K3Na2SnP3 in Cmce by r2SCAN+rVV10 => 44 component of the elastic stiffness tensor in Voigt notation 12.9 GPa, 55 component of the elastic stiffness tensor in Voigt notation 9.6 GPa, 66 component of the elastic stiffness tensor in Voigt notation 22.7 GPa
Mg2CoH4 in Cmcm by r2SCAN => volume per atom 9.2 Å3/atom
K2InTiCl6 in P-1 by HSE06 => magnitude of the largest Ti magnetic moment within atomic spheres 0.82 Bohr magnetons
Sr2HgAsP in Cmc21 by r2SCAN+rVV10 => ⟨V_Bader⟩(Sr) 20.1 Å^3, ⟨V_Bader⟩(Hg) 26.6 Å^3, ⟨V_Bader⟩(As) 35.8 Å^3, ⟨V_Bader⟩(P) 34.8 Å^3